Calculated properties

HSE gives neutral antisite Rh on the Mg sublattice (Rh(Mg)) in Ga3 Mg3 Pd2 Rh1 in P-62m, no. 189 (27-atom supercell, elemental reference states) (remark: doubtful: it includes the strain energy of another functional's geometry) a defect formation energy of -0.1 eV.

r²SCAN gives a (110)-oriented Mo2 Nb1 W1 surface in F-43m, no. 216 (slab thickness = 9.0 Å) a work function of 4.6 eV.

EAM (force field) gives Ta6Mo3W2Co in Immm a transverse speed of sound in a polycrystal of 2.304 km/s and an elastic Debye temperature of 301.9 K.

r²SCAN gives the (11-20) surface of TiTa2Ru4Al in R-3m (6.5 Å film) a work function of 4.7 eV.

r²SCAN gives Nb-site Ta (Ta(Nb)) (6-fold site) in Nb1 O5 Se1 in P1, no. 1 (site fraction 1/4) a substitution energy of -0.7 eV.

r²SCAN predicts that a (111)-oriented Br6 Fr2 W1 surface in Fm-3m, no. 225 (slab thickness = 18.5 Å) has a computed band gap of 0.0 eV.

r²SCAN predicts that a (100)-oriented Mg2 Si1 surface in P4/nmm, no. 129 (slab thickness = 4.1 Å) has a work function of 3.1 eV.

BEEF-vdW predicts that a neutral Tl vacancy in Cs2TlCl5 in I4mm (32-atom cell) has a computed widest gap near the Fermi level of 1.055 eV and a computed gap between filled and empty levels of 0.641 eV.